Computed values

1. orthorhombic RbCuMnTeS (C2221): LDA (remark: not the ground state) net spin moment 1.00 μ_B/atom
2. NaRuBi2O6 (P21/c), (001) surface, 12.0 Å film: r2SCAN (remark: not the ground state) net spin moment 0.30 μ_B/atom